First-principles data

1. LaZnPS in R-3m: DFT (PBEsol) second-order elastic constant C44 34.73 GPa, polycrystalline Poisson's ratio ν (Hill average) 0.322, polycrystalline longitudinal sound velocity 4.530 km s⁻¹, transverse wave speed cT in a polycrystalline solid 2.321 km s⁻¹, θD^el 275.1 K
2. Sc2TaNbGe2 in P-4m2, No. 115: MACE-MPA-0 (machine-learned potential) (remark: doubtful: the cell is unstable against strain in DFT) second-order elastic constant C44 58.77 GPa, polycrystalline Poisson's ratio ν (Hill average) 0.374
3. CdHg4SSe4 in I-4m2, No. 119: Stillinger-Weber (force field) second-order elastic constant C44 26.15 GPa, polycrystalline Poisson's ratio ν (Hill average) 0.323, polycrystalline longitudinal sound velocity 3.320 km s⁻¹, transverse wave speed cT in a polycrystalline solid 1.697 km s⁻¹, θD^el 187.7 K
4. Li2SrO2 in P-3m1, No. 164: DFT (LDA) second-order elastic constant C44 70.68 GPa, polycrystalline Poisson's ratio ν (Hill average) 0.233, polycrystalline longitudinal sound velocity 6.671 km s⁻¹, transverse wave speed cT in a polycrystalline solid 3.936 km s⁻¹, θD^el 574.6 K